According to HSE06 ΔSCF on r2SCAN+rVV10 geometries, a surface Hf atom (bonded to 7 O; 1.6 Å below the adsorbate-free surface's top heavy atom) beside intact adsorbed aniline on hydroxylated (1̄11) surface of monoclinic HfO₂ with 2.3 terminal and 2.3 bridging OH groups per nm² (areal coverage of 0.76 per square nanometer) (remark: its lab check passed, but had no case like this; its calibration, in a metal, may not carry over; less sure for a transition metal in a compound) has a Hf 4f7/2 binding energy (referenced to the vacuum level of the adsorbate-free surface, calibrated to one measured line) of 21.63 eV.